Simulation summary

When YRuGa₃ (Pm3̄m, cubic) is calculated with DFT (r2SCAN), the Fermi velocity (RMS average) is 4.80 10⁵ m/s. We ran DFT (r2SCAN) on Mn₃GeC (Pm3̄m, cubic) and found that its Fermi velocity (RMS average) is 2.40 10⁵ m/s. We ran DFT (r2SCAN) on TiCo2Rh (P4/mmm) and found that its Fermi velocity (RMS average) is 4.02 10⁵ m/s and its squared plasma energy (ħω_p)² of the majority spin channel less that of the minority channel is -8.7 eV². When SrNi₂Ge₂ (I4/mmm, tetragonal) is calculated with DFT (r2SCAN), the Fermi velocity (RMS average) is 5.41 10⁵ m/s. When Ti₂PTe₂ (R3̄m, rhombohedral) is calculated with DFT (r2SCAN), the Fermi velocity (RMS average) is 4.75 10⁵ m/s and the average plasma frequency parallel to the layers calculated with r2SCAN is 3.80 eV. We ran DFT (r2SCAN) on Li₄Cd₅As₅ (R3m, rhombohedral) and found that its Fermi velocity (RMS average) is 4.13 10⁵ m/s and its middle plasma frequency divided by the lowest is 1.2. When ReGa₃ (P4₂/mnm, tetragonal) is calculated with DFT (r2SCAN), the Fermi velocity (RMS average) is 2.16 10⁵ m/s. We ran DFT (r2SCAN) on Sr₂InN (Cmcm, orthorhombic) and found that its Fermi velocity (RMS average) is 4.08 10⁵ m/s and its ωp,max/ωp,mid (r2SCAN) is 1.6.